Formula  Case  Functional  Remark  O K-edge onset energy relative to that of the same atom in the defect-free cell [eV]  O K-edge XAS centroid shift vs. the same atom in the defect-free structure [eV]
amorphous InGaZnO4 of low density (5.53 g/cm³)  O atom (neighbours Zn at 1.91 Å (which has 3 O), Ga at 1.93 Å (4 O), Zn at 2.12 Å (4 O), In at 2.26 Å (5 O); 2.48 Å from the defect) at an O vacancy (charge +2; the missing O was bonded to 2 In and 1 Zn; nearest metals In at 2.2 Å, In at 2.4 Å, Zn at 2.6 Å, Zn at 3.7 Å and Zn at 3.7 Å)  LAK with a full core hole on r²SCAN geometries  such values missed their lab check; a learned potential made the glass  -0.34  -0.32